Simulation summary

1. SiO₂ (amorphous, dried, strained exposed Si, 1.4 free OH/nm²), tetrakis(dimethylamido)hafnium adsorbed on a full inhibitor layer of butanethiol (bound by BuSH → C4H9S* + H*; 0.7 per nm²), 1.45 nm² supercell: transition-state theory on ωB97M-V//r²SCAN+rVV10 (remark: not checked against measurements; one patch of a glass that a learned potential made; the slab has a lower form; with estimated vibrations) Arrhenius desorption activation energy of the intact molecule at 250 °C 2.12 eV, log10 of the rate constant for non-dissociative desorption in s⁻¹ at 150 °C -0.9, log10 of the rate constant for non-dissociative desorption in s⁻¹ at 250 °C 4.0, log10 of the rate constant for non-dissociative desorption in s⁻¹ at 350 °C 7.3
2. clean Ru(0001) surface, bis(ethylcyclopentadienyl)ruthenium adsorbed on a full inhibitor layer of trimethylamine (bound by NMe3 → C3H8N* + ½ H2; 3.2 per nm²), 1.57 nm² supercell: transition-state theory on rev-vdW-DF2//r²SCAN+rVV10 (remark: not checked against measurements; with estimated vibrations) Arrhenius desorption activation energy of the intact molecule at 250 °C 0.57 eV, log10 of the rate constant for non-dissociative desorption in s⁻¹ at 150 °C 11.4, log10 of the rate constant for non-dissociative desorption in s⁻¹ at 250 °C 12.8
3. bare Mo(110), HfCl4 adsorbed, 1.12 nm² cell: transition-state theory on optB88-vdW//r²SCAN+rVV10 (remark: not checked against measurements) Arrhenius desorption activation energy of the intact molecule at 250 °C 2.71 eV, log10 of the rate constant for non-dissociative desorption in s⁻¹ at 150 °C -15.2, log10 of the rate constant for non-dissociative desorption in s⁻¹ at 250 °C -9.0, log10 of the rate constant for non-dissociative desorption in s⁻¹ at 350 °C -4.9, log10 of the rate constant for non-dissociative desorption in s⁻¹ at 450 °C -1.9